Computed values

OFR2 predicts that hcp holmium (P6$_{3}$/mmc, hexagonal) (remark: 4f moments left out) has a Ho spin moment of 0.00 μB. Experiment gives it an ordered moment of 9.5 μB (hexagonal, for Ho, neutron diffraction).